a-HfO₂ (6.7 OH/nm²), reaction O-H* + HfCp2Cl2 → O-Hf(C5H5)2Cl* + HCl (HfCp2Cl2 = dichlorobis(cyclopentadienyl)hafnium), 1.19 nm² cell | ωB97M-V//r2SCAN+rVV10 (remark: r2SCAN+rVV10 missed its lab check on barriers; one patch of a glass that a learned potential made) | barrier height measured from the adsorbed state: 0.90 eV | ΔE‡ relative to the separated reactants: -0.62 eV
InGaZnO₄ in a low-density amorphous state at 5.24 g/cm³, O atom (bonded to 1 In and 3 Zn; 2.69 Å from the defect) at an O vacancy holding one H (charge +1; as H on metal; the missing O was bonded to 1 In, 1 Ga and 1 Zn; nearest metals Ga at 1.6 Å, Zn at 2.1 Å, In at 2.5 Å, Zn at 3.0 Å and In at 3.6 Å) | LAK on r2SCAN geometries (remark: such values missed their lab check; a learned potential made the glass) | ¹⁷O C_Q: 2.56 MHz
gas-phase reaction Al(CH3)2I → Al(CH3)I + CH3 | ωB97M-V//PBE0-D3(BJ) (remark: not checked against measurements) | ΔrH(298 K): 349.5 kJ/mol
clean Si(100)-p(2×2) with buckled dimers, C atom (bonded to 3 H and F) of intact adsorbed CH3F, coverage 0.85 per nm² | r2SCAN ΔSCF on r2SCAN+rVV10 geometries (remark: not checked against measurements) | initial-state part of the C 1s shift (relative to C bonded to 3 H and F in gaseous CH3F): 1.65 eV
gaseous ZrCl3I, name: trichloroiodozirconium | ωB97M-V without VV10//ωB97X-D3(BJ) (remark: not checked against measurements) | mean electronic polarisability at zero frequency: 17.5 Å^3
an isolated pair of neutral Mn and Ru atoms, lowest electronic state found, relative to the separate atoms | scalar-relativistic MP2 (remark: not checked against measurements) | interatomic potential energy U(r) at r = 0.8 Å: 295.9 eV | interatomic potential energy U(r) at r = 0.9 Å: 170.0 eV | interatomic potential energy U(r) at r = 1 Å: 98.64 eV | interatomic potential energy U(r) at r = 1.1 Å: 55.96 eV | interatomic potential energy U(r) at r = 1.6 Å: 2.957 eV | interatomic potential energy U(r) at r = 1.8 Å: 1.031 eV
α-cristobalite SiO₂(101) surface with 4.9 single silanol groups per nm², band of the antisymmetric C-H stretch of CH3 bonded to N (the 3rd highest in wavenumber of 3 such; 2 modes per cell) at the reacting site after the step O-H* + Mo(NtBu)2(NMe2)2 → O-Mo(NtBu)2(NMe2)* + HNMe2, 1.6 nm² cell | DFT (PBEsol) (remark: such values missed their lab check in r2SCAN+rVV10; the product may have lower forms) | intensity-weighted band centre (harmonic): 2954 cm^-1
dissociation of adsorbed BCl₃ into adsorbed BCl₂ and Cl on Cu(111) | harmonic transition-state theory on rev-vdW-DF2 (remark: this method missed its lab check on barriers) | 200 °C forward rate constant, log10(k/s⁻¹): 11.1 | 300 °C forward rate constant, log10(k/s⁻¹): 11.4 | 400 °C forward rate constant, log10(k/s⁻¹): 11.7 | 300 °C reverse rate constant per site at unit coverages, log10(k/s⁻¹): 8.5 | log10 of the reactive uptake coefficient per gas-surface collision at T = 300 °C: -1.2
Rh substituting for Ru in amorphous Ru₄₆W₂₈N₂₆, mean over sites | RPBE on r2SCAN geometries (remark: not checked against measurements; a learned potential made the glass; some hops end in hardly any well; only 2 sites gave a value; sites were chosen for an easy hop of the host's atom) | activation barrier for a jump into an adjacent vacant Ru site: 0.60 eV | ΔEa vs Ru self-diffusion, vacancy hop (barrier difference − binding): -0.36 eV
InP (F-43m) with O replacing 1.56% of the P atoms (3.1×10²⁰ cm⁻³), periodic array of neutral dopants, at the undoped r2SCAN+rVV10 lattice, no spin-orbit coupling | TASK on r2SCAN geometries (remark: not checked against measurements; a negative gap means that bands overlap; its carriers are neither clearly free nor bound) | calculated eigenvalue gap between occupied and empty bands of the doped system on the k-mesh used: -0.067 eV
Ru(cyclo[CH2CHCHCHCHCH])(CO)3 adsorbed on Ru(0001) precovered with 7.5 CO per nm², 1.59 nm² cell | RPBE//rev-vdW-DF2 (remark: the same calculation in rev-vdW-DF2 missed its lab check on clean surfaces) | energy of formation from Ru(s), CH₄(g), H₂O(g) and H₂(g): 14.33 eV
Ca₂Pd₂Ag (space group Immm), r2SCAN structure, axes a < b < c | LAK | specific Sharvin conductance, (111) plane: 0.455 ×10¹⁵ S/m²
β-silicon nitride, N-on-Si antisite, charge -2, spin 1/2, about C1 symmetry, nucleus: Si with 4 N at 1.72 to 1.78 Å, 2.6 Å from the atom with the most spin | HSE06 hybrid DFT (remark: the isotropic part lacks core polarization) | weakest principal silicon-29 hyperfine coupling: 2.75 MHz | intermediate-magnitude principal value of the ²⁹Si hyperfine tensor: 4.43 MHz | largest-magnitude principal value of the ²⁹Si hyperfine tensor: 5.65 MHz
C₆H₆-covered Mo(110), 1.12 nm² cell | r2SCAN+rVV10//rev-vdW-DF2 (remark: not checked against measurements) | average adsorption energy per adsorbate at a coverage of 0.9 nm⁻² (negative if bound): -2.80 eV | average adsorption energy per adsorbate at a coverage of 1.8 nm⁻² (negative if bound): -2.77 eV | average adsorption energy per adsorbate at a coverage of 2.7 nm⁻² (negative if bound): -2.42 eV
β-Ga2O3 (space group C2/m), Be on Ga's site next to interstitial H, charge 0, at a 4-fold site of Ga, Cs symmetry | PBEsol at r2SCAN's lattice | H–O bond length at the defect: 0.985 Å | d(H···O) from the defect H to the closest acceptor it faces: 2.233 Å | ⟨d(Be–O)⟩ over 2 O neighbors of the defect Be: 1.610 Å
3C-silicon carbide, B atom occupying a Si lattice site, charge -1, no free-carrier scattering, 1e20 defects/cm³ | PBEsol (partly with r2SCAN force constants) + T-matrix and Boltzmann transport (remark: the same calculation in r2SCAN missed its lab check on dopants that give free carriers; the defect's scattering is probably a little low) | lattice thermal conductivity κL at 200 K: 689 W/m·K | lattice thermal conductivity κL at 400 K: 274 W/m·K | lattice thermal conductivity κL at 600 K: 173 W/m·K